## Ba2GaNbO6 [Fm-3m]
DFT (r2SCAN) results
wavenumber of the most intense infrared band: 205 1/cm
absolute infrared intensity of the most intense band: 7521 km/mol
total IR intensity: 12083 km/mol
frequency of the highest polar LO mode: 678 1/cm

## Ni3RhAl4 [No. 123]
DFT (r2SCAN) results
percentage change in lattice constant a for a volume change of 1%: 0.33
percent c-axis strain at 1% volumetric strain: 0.33

## cubic cobalt monogermanide
DFT (r2SCAN) results
remark: without LO-TO splitting
highest optical phonon frequency at Γ: 296 1/cm

## Hf2Pd2InBi [No. 122], hole-type charge carriers
HSE06 + SOC results
Seebeck coefficient (1e+18 cm⁻³ doping, 900 K): -42 μV/K
Seebeck coefficient (1e+19 cm⁻³ doping, 900 K): 107 μV/K
Seebeck coefficient (1e+20 cm⁻³ doping, 900 K): 291 μV/K
Seebeck coefficient (1e+21 cm⁻³ doping, 900 K): 124 μV/K